Formula  Symmetry  Case  Functional  Remark  Result  lab value
3C-SiC  F-43m  Ba on C's site, charge +4, no free-carrier scattering, 1e20 defects/cm³  r2SCAN + T-matrix and Boltzmann transport  this method missed its lab check on dopants that give free carriers; the defect's scattering is probably a little low  average phonon-defect scattering rate at 2 THz due to force-constant changes only 0.48 ns⁻¹; average phonon-defect scattering rate at 3 THz due to force-constant changes only 3.5 ns⁻¹; average phonon-defect scattering rate at 4 THz due to force-constant changes only 32 ns⁻¹; average phonon-defect scattering rate at 6 THz due to force-constant changes only 90 ns⁻¹; average phonon-defect scattering rate at 8 THz due to force-constant changes only 170 ns⁻¹; average phonon-defect scattering rate at 12 THz due to force-constant changes only 200 ns⁻¹  -
bare (110) face of RuAl  -  Cl atom (bonded to W, and to Ru of the surface; one of 4 alike) of intact adsorbed WCl5, adsorbed at a surface density of 1.00 × 10¹⁴ per cm²  RPBE ΔSCF on r2SCAN+rVV10 geometries  not checked against measurements; at best metastable, as a reacted form is lower  chemical shift of the chlorine 2p3/2 binding energy relative to chlorine bonded to hydrogen in HCl vapour, corrected by adding the work function of the adsorbate-free surface -4.29 eV  -
tetragonal P42/nmc Hf0.5Zr0.5O2 with Ni substituting 9.38% of the cation sites and charge-compensating vacancies on 4.69% of the O sites  -  zero pressure, one Zr15Hf14Ni3O61 SQS  DFT-r2SCAN  the same calculation in r2SCAN+rVV10 missed its lab check; the tetragonal cell is distorted, and is tetragonal only on average  relative energy with respect to the ferroelectric Pca2_1 phase -11.7 meV per formula unit  -
diamond cubic Si  -  Cu at an interstitial site, charge +1, atom: Si with 4 Si at 2.35 to 2.40 Å and 1 Cu at 2.41 Å, 2.4 Å from the defect  r2SCAN ΔSCF  such values missed their lab check; one k-point can split like atoms by about 0.3 eV; the frozen core may make Si's shifts 10 to 20% too large  Si 2p core-level shift (CLS) referenced to the ideal bulk crystal 0.52 eV; Si 2p initial-state CLS vs. defect-free bulk 0.55 eV; core-hole screening component of the silicon 2p XPS chemical shift vs. the defect-free crystal -0.03 eV  -
amorphous Si3N4, surface groups: 4.3 NH2/nm² + 4.3 NH/nm²  -  bis(ethylbenzene)molybdenum adsorbed on a full inhibitor layer of acetylacetone (enol) (bound by Hacac + NH2* → C5H7O2* + NH3; 3.4 per nm²), 1.16 nm² periodic slab model  transition-state theory on optB88-vdW//r2SCAN+rVV10  not checked against measurements; one patch of a glass that a learned potential made; the slab has a lower form; with estimated vibrations  Arrhenius parameter Ea of molecular desorption at 250 °C 1.00 eV; log10 of the rate constant for non-dissociative desorption in s⁻¹ at 150 °C 6.5; log10 of the rate constant for non-dissociative desorption in s⁻¹ at 250 °C 8.8; log10 of the rate constant for non-dissociative desorption in s⁻¹ at 350 °C 10.4  -
gas-phase reaction InH2(iPr) → InH + C3H8  -  -  transition-state theory on CCSD(T)//ωB97M-V  not checked against measurements; a structure keeps a stray imaginary mode; a lower saddle may have been missed  log10 of the HPL rate constant k∞ in s⁻¹ at 200 °C -10.5; log10 of the HPL rate constant k∞ in s⁻¹ at 300 °C -6.3; log10 of the HPL rate constant k∞ in s⁻¹ at 400 °C -3.4  -
gas-phase dissociative ionization e⁻ + GeH2(tBu) → GeH2 + tBu⁺ + 2 e⁻  -  -  ωB97M-V//ωB97X-D3(BJ)  not checked against measurements  thermodynamic threshold (T = 0 K) 8.34 eV  -
pristine Co(0001)  -  C atom (in C2H5; bonded to 2 H and C, and to 3 Co of the surface) of reacted GaEt3 (split into C4H10Ga (on Co) and C2H5 (on Co)), adsorbed at a surface density of 1.19 × 10¹⁴ per cm²  PBEsol ΔSCF on r2SCAN+rVV10 geometries  not checked against measurements; other products may be lower  core-level C 1s binding-energy shift (relative to C bonded to 2 H, C and Ga in gaseous GaEt3, after adding the adsorbate-free surface's work function) -0.38 eV  -
TiN  Fm-3m  B migration by the interstitial mechanism  RPBE + harmonic transition-state theory on rescaled r2SCAN geometries and vibrations  not checked against measurements; most of the impurity would be trapped at vacancies, so a measured diffusivity would be lower  base-10 logarithm of the diffusivity D (m²/s) at 100 °C -21.2; base-10 logarithm of the diffusivity D (m²/s) at 400 °C -14.9; base-10 logarithm of the diffusivity D (m²/s) at 800 °C -11.9; apparent activation energy of the diffusion coefficient at 400 °C 1.06 eV; log₁₀[D₀/(m² s⁻¹)] at 400 °C -6.9  -
TaN  P-6m2  neutral Ta vacancy, rich limits set by the pure elements or spontaneous vacancies, ignoring other compounds  RPBE on r2SCAN geometries  not checked against measurements  Ta-rich formation energy 3.01 eV; N-rich formation energy 1.12 eV  -
W-Rh compound WRh3  P63/mmc  -  DFT-r2SCAN  -  unit-cell parameter a 5.467 angstrom; c-axis lattice parameter 4.341 angstrom  a = 5.453, c = 4.35 Å (ε', D019 Ni3Sn-type)
gas-phase dissociative electron attachment e⁻ + YMeCl2 → YCl2 + CH3⁻  -  -  ωB97M-V//ωB97X-D3(BJ)  not checked against measurements  thermodynamic threshold (T = 0 K) 2.92 eV  -
gas-phase V(OH)2 fragmentation yielding V(OH) and OH  -  -  r2SCAN-D4//ωB97X-D3(BJ)  not checked against measurements  dissociation energy at 0 K 5.05 eV  -
initially bare MgO(100), after replacing 5.7 O per nm² by 2 F each  -  1.41 nm² cell  r2SCAN+rVV10  a rebuilt layer, which a real surface needn't reach; from a provisional projection  mean F-Mg ICOHP for added fluorine bonded to 3 Mg -1.22 eV; mean ICOBI per F–Mg bond, added F with 3 Mg neighbors 0.10  -
the reaction 6 Al(CH3CH(CH2)CH3)3(g) + 1/2 [ScI3]2(g) → Al3Sc(s) + 3 Al(CH3CH(CH2)CH3)2I(g) + 12 CH3C(CH2)CH3(g) + 6 H2(g)  -  -  ωB97M(2) with measured sublimation enthalpies and rev-vdW-DF2's formation energy of the solid  the same calculation in ωB97M-V missed its lab check  ΔH_298K for the reaction 7.80 eV  -
HfO2 in non-crystalline form  -  reaction Hf-O + H2 → Hf-H + H-O of one molecule with one Hf-O bond, representative scissile bond of 2.2 Å, attacked Hf center 8-fold coordinated by O, departing O 3-fold by Hf, angled 103° and 144° from that bond  rev-vdW-DF2 on r2SCAN+rVV10 geometries  the same calculation in r2SCAN+rVV10 missed its lab check on reaction energies; a learned potential made the glass; other bonds change too; the search is unsure in glasses with a metal; the attacked bond doesn't fully break  ΔrE relative to the infinitely separated molecule and glass, negative if exoergic 2.14 eV  -
gaseous W(OH)4  -  name: tetrahydroxotungsten  ωB97X-D3(BJ)  -  Hirshfeld atomic charge of W 0.53 e; net Hirshfeld charge per coordinated OH group -0.13 e  -
alpha-quartz SiO2  P3221  Sb at the Si position, M_tot = 0 μ_B at q = +1, M_tot = 1 μ_B at q = 0  DD-r2SCAN  -  generalized coordinate change ΔQ, charge states +1/0 6.11 amu^½ Å; max. atomic displacement, +1/0 0.74 angstrom  -
cyclic C(CC)CCHCHCHCH adsorbed on the Ru(10-15) surface  -  -  rev-vdW-DF2  -  net Bader charge of the adsorbate -1.28 e; adsorption-induced work function shift Δφ for a surface area of 1.35 nm² per adsorbate -0.40 eV; highest-frequency harmonic mode of the adsorbate 3088 cm⁻¹  -
a fault with a vector of about [0.25 -0.5 0.25], which began as the Al-rich antiphase boundary on (1 0 1) with displacement vector 1/2[1 -1 0] in L12 Al3Lu  -  -  DFT-PBEsol  not checked against measurements; it slid to another displacement vector as it relaxed  APB energy, Al-rich limit (μ_Al of elemental Al) 0.332 J/m2  -
Er-doped rocksalt GaN with 8.33% of the cation sites substituted  -  zero pressure, one Ga44Er4N48 SQS  HSE06 on r2SCAN+rVV10 geometries  this method missed its lab check; 4f levels left out  calculated bandgap (counting any defect levels) 1.85 eV  -
Cu-Al compound CuAl  C2/m  anti-site disordering, long-range order parameter S = 0.00, with 1 fully ordered and 0 fully disordered  DFT-PBEsol  the lattice partly rebuilt itself on relaxing; a cell changed shape, which a film might not allow; not fully relaxed  minimum Al–Al nearest-neighbor distance 2.55 angstrom; minimum interatomic distance r_min for Al-Cu pairs 2.34 angstrom; minimum Cu–Cu nearest-neighbor distance 2.39 angstrom  -
pristine Mo(110)  -  Si atom (bonded to 3 H and N, and to 3 Mo of the surface) of intact adsorbed SiH3(NiPr2), adsorbed at a surface density of 0.89 × 10¹⁴ per cm²  RPBE ΔSCF on r2SCAN+rVV10 geometries  its lab check passed, but had no case like this; at best metastable, as a reacted form is lower  Si 2p3/2 core-electron binding energy (CEBE) from EF on a scale anchored to one measured line 100.39 eV  -
aqueous cleavage of the Ge-Ge bond of GeH3-GeH3 (a cluster model of germanium) by F⁻  -  with 3 extra water molecules treated explicitly, 1 mol L⁻¹ etchant, direct pathway involving no adduct  PBE0-D3(BJ)/SMD//B3LYP-D4  this method missed its lab check; the change with temperature is unreliable; ωB97M-V's barriers for Ge and SiGe are far above those from measured etch rates  log10(k_Eyring/s⁻¹) per bond at 80 °C with 1 mol/L etchant -11.1  -